compound & case & method & remark & log10(k_f/s⁻¹) at 200 °C & log10(k_f/s⁻¹) at 300 °C & log10(k_f/s⁻¹) at 400 °C & log₁₀ of the reaction probability per gas-surface collision at 300 °C, without blocking by the layer \\
\hline
the reaction H2O2* → OOH* + H* on Rh(111) precovered with 9.9 CO per nm² & 1.01 nm² cell & harmonic transition-state theory on r²SCAN+rVV10//rev-vdW-DF2 & the same calculation in rev-vdW-DF2 missed its lab check on clean surfaces' barriers; the slab's lower magnetic state isn't used & 3.6 & 5.2 & 6.3 & -3.7 \\